adlayer of NH$_2$ on the Al-terminated (110) surface of D0₂₃-type ZrAl$_3$, 1.47 nm² cell by RPBE//rev-vdW-DF2 (remark: not checked against measurements; the surface itself rearranges) => adlayer formation energy per adsorbate at 10.2/nm², with gaseous NH$_3$ and H$_2$ as reference states -0.35 eV
adlayer of NH on Al/Cu-terminated η2-CuAl(001) (axes b < c < a), 1.23 nm² cell by RPBE//rev-vdW-DF2 (remark: not checked against measurements) => adlayer formation energy per adsorbate at 0.8/nm², with gaseous NH$_3$ and H$_2$ as reference states 0.15 eV
NH on Ir(100), 1.19 nm² cell by r²SCAN+rVV10//rev-vdW-DF2 => adlayer formation energy per adsorbate at 0.8/nm², with gaseous NH$_3$ and H$_2$ as reference states -0.33 eV, adlayer formation energy per adsorbate at 3.4/nm², with gaseous NH$_3$ and H$_2$ as reference states -0.31 eV, adlayer formation energy per adsorbate at 5.0/nm², with gaseous NH$_3$ and H$_2$ as reference states -0.09 eV, adlayer formation energy per adsorbate at 6.7/nm², with gaseous NH$_3$ and H$_2$ as reference states 0.02 eV, adlayer formation energy per adsorbate at 8.4/nm², with gaseous NH$_3$ and H$_2$ as reference states 0.08 eV, adlayer formation energy per adsorbate at 10.1/nm², with gaseous NH$_3$ and H$_2$ as reference states 0.12 eV
N,N'-dimethylacetamidinate on RuAl(110) with mixed Al–Ru termination, 1.77 nm² cell, Me-amd: N,N'-dimethylacetamidinate by RPBE//rev-vdW-DF2 (remark: not checked against measurements) => average formation energy per adsorbate at a coverage of 0.6 nm⁻², relative to gas-phase CH$_4$, NH$_3$ and H$_2$ 4.80 eV, average formation energy per adsorbate at a coverage of 1.1 nm⁻², relative to gas-phase CH$_4$, NH$_3$ and H$_2$ 4.82 eV, average formation energy per adsorbate at a coverage of 1.7 nm⁻², relative to gas-phase CH$_4$, NH$_3$ and H$_2$ 4.82 eV, average formation energy per adsorbate at a coverage of 2.3 nm⁻², relative to gas-phase CH$_4$, NH$_3$ and H$_2$ 4.87 eV, average formation energy per adsorbate at a coverage of 2.8 nm⁻², relative to gas-phase CH$_4$, NH$_3$ and H$_2$ 5.12 eV, average formation energy per adsorbate at a coverage of 3.4 nm⁻², relative to gas-phase CH$_4$, NH$_3$ and H$_2$ 5.40 eV
O overlayer of adatoms on Al-terminated Ni$_2$Al$_3$(10-11), 1.21 nm² cell by RPBE//rev-vdW-DF2 (remark: not checked against measurements; the surface itself rearranges; lies above a mixture of thinner and denser layers in rev-vdW-DF2; may be far too high, as forms that rebuild the surface were set aside) => ΔE$_f$ per adsorbate at 14.1 nm^-2 vs. O$_2$(g), mean -3.83 eV
nitrogen adatom layer on the Ti$_5$Si$_3$(0001) surface exposing both silicon and titanium, 1.44 nm² cell by r²SCAN+rVV10//rev-vdW-DF2 (remark: not checked against measurements; run without spin, with rev-vdW-DF2's change with spin added; the program warned about an electronic state) => ΔE$_f$ per adsorbate at 0.7 nm^-2 vs. N$_2$(g), mean -4.48 eV
CN on Rh(100), 1.16 nm² cell by optB88-vdW//rev-vdW-DF2 => average formation energy per adsorbate at a coverage of 0.9 nm⁻², relative to gas-phase CH$_4$, NH$_3$ and H$_2$ 1.44 eV, average formation energy per adsorbate at a coverage of 3.4 nm⁻², relative to gas-phase CH$_4$, NH$_3$ and H$_2$ 1.50 eV, average formation energy per adsorbate at a coverage of 5.2 nm⁻², relative to gas-phase CH$_4$, NH$_3$ and H$_2$ 1.60 eV, average formation energy per adsorbate at a coverage of 6.9 nm⁻², relative to gas-phase CH$_4$, NH$_3$ and H$_2$ 1.72 eV, average formation energy per adsorbate at a coverage of 8.6 nm⁻², relative to gas-phase CH$_4$, NH$_3$ and H$_2$ 2.14 eV, average formation energy per adsorbate at a coverage of 10.3 nm⁻², relative to gas-phase CH$_4$, NH$_3$ and H$_2$ 2.42 eV